DFT results

PBEsol predicts that antiperovskite K3OBr has a lowest Γ-point phonon frequency excluding acoustic modes (imaginary reported as negative) of 50.35 1/cm. PBEsol predicts that rhombohedral indium lutetium aluminum sulfide (In2LuAlS6) in R3 (in the unit cell of Y2LuAlS6) has a lowest Γ-point phonon frequency excluding acoustic modes (imaginary reported as negative) of 69.13 1/cm, a one-third of the trace of the high-frequency dielectric tensor of 8.354 and a long-wavelength refractive index n∞ averaged over polarisation directions of 2.890. optB88-vdW predicts that trigonal InCaSiH in P3m1 has a lowest Γ-point phonon frequency excluding acoustic modes (imaginary reported as negative) of 122.9 1/cm. HSE06+D3(BJ) predicts that rhombohedral GeSn2S6 in R-3 has a lowest Γ-point phonon frequency excluding acoustic modes (imaginary reported as negative) of 73.29 1/cm. PBEsol gives orthorhombic W-Ir-Ru compound W2IrRu in Cmmm a lowest Γ-point phonon frequency excluding acoustic modes (imaginary reported as negative) of 81.28 1/cm, an electron-phonon coupling parameter of 0.573 and a mean free path of electrons at 300 K of 6.357 nm. r²SCAN gives tetragonal MgCu2Sr2O2Se2 in I4/mmm a lowest Γ-point phonon frequency excluding acoustic modes (imaginary reported as negative) of 36.34 1/cm, a one-third of the trace of the high-frequency dielectric tensor of 5.974 and a long-wavelength refractive index n∞ averaged over polarisation directions of 2.444. MACE-MPA-0 (machine-learned potential) gives rhombohedral lithium iridium selenide (LiIrSe2) in R-3m (in the unit cell of LiIrS2) a lowest Γ-point phonon frequency excluding acoustic modes (imaginary reported as negative) of 172.9 1/cm. PBEsol gives cubic zirconium niobium fluoride (ZrNbF6) in Fm-3m (remark: doubtful: the cells may be in different spin or electronic states, so their differences needn't come from the stated change) a lowest Γ-point phonon frequency excluding acoustic modes (imaginary reported as negative) of 81.69 1/cm. PET-OMat-S (machine-learned potential) predicts that orthorhombic Zr-Ru compound Zr3Ru in Immm has a lowest Γ-point phonon frequency excluding acoustic modes (imaginary reported as negative) of 111.9 1/cm. r²SCAN gives tetragonal lanthanum palladium silicide (LaPdSi) in I41md (ε_[110] = +1.5%, uniaxial) a lowest Γ-point phonon frequency excluding acoustic modes (imaginary reported as negative) of 71.96 1/cm. MACE-MPA-0 (machine-learned potential) gives gamma-Si3N4 (+3% isotropic strain within the (111) plane) a lowest Γ-point phonon frequency excluding acoustic modes (imaginary reported as negative) of 282.7 1/cm. LDA predicts that orthorhombic tin cadmium oxide (Sn3CdO4) in Amm2 has a lowest Γ-point phonon frequency excluding acoustic modes (imaginary reported as negative) of 71.06 1/cm. PET-OMat-S (machine-learned potential) gives Ti3InB in Pm-3m a lowest Γ-point phonon frequency excluding acoustic modes (imaginary reported as negative) of 149.5 1/cm. PET-OMAD-S (machine-learned potential) predicts that rhombohedral Cd3HgS3Se in R3m has a lowest Γ-point phonon frequency excluding acoustic modes (imaginary reported as negative) of 22.88 1/cm. PBEsol gives tetragonal AuLa2LiO2Te2 in P-4m2 (in the unit cell of LiLa2AuO2Se2) a lowest Γ-point phonon frequency excluding acoustic modes (imaginary reported as negative) of 50.32 1/cm. PBEsol predicts that Ga5PAs4 in I-4m2 (-0.8% biaxial strain in the (001) plane) has a lowest Γ-point phonon frequency excluding acoustic modes (imaginary reported as negative) of 60.06 1/cm. r²SCAN predicts that MgYIr2Ga2 in P-3m1 (+2% biaxial strain in the (0001) plane) has a lowest Γ-point phonon frequency excluding acoustic modes (imaginary reported as negative) of 61.97 1/cm. PET-MAD-S 1.6 (machine-learned potential) gives Zr5Al in Cmmm a lowest Γ-point phonon frequency excluding acoustic modes (imaginary reported as negative) of 86.72 1/cm. PBEsol predicts that tetragonal silver palladium tin antimonide (Ag2Pd2SnSb) in P4mm has a lowest Γ-point phonon frequency excluding acoustic modes (imaginary reported as negative) of 53.05 1/cm. PET-OMat-S (machine-learned potential) gives Nb3VSn2 in Amm2 (on the lattice of HfNb3Sn2) a lowest Γ-point phonon frequency excluding acoustic modes (imaginary reported as negative) of 87.90 1/cm. EAM (force field) gives cubic Pt-Al compound PtAl7 in Fm-3m a lowest Γ-point phonon frequency excluding acoustic modes (imaginary reported as negative) of 93.69 1/cm. HSE06+D3 gives hexagonal WSSe in P-6m2 (shear strain of +2.4% between the [1-100] and [0001] directions) a lowest Γ-point phonon frequency excluding acoustic modes (imaginary reported as negative) of 19.95 1/cm. PET-OMAD-S (machine-learned potential) predicts that orthorhombic molybdenum aluminum gallium antimonide (Mo3AlGa2Sb3) in Fmm2 (-1.6% isotropic strain within the (100) plane) has a lowest Γ-point phonon frequency excluding acoustic modes (imaginary reported as negative) of 104.8 1/cm. r²SCAN predicts that orthorhombic Sn3Si6C in Imm2 (pressurized to 2 GPa) has a lowest Γ-point phonon frequency excluding acoustic modes (imaginary reported as negative) of 57.35 1/cm.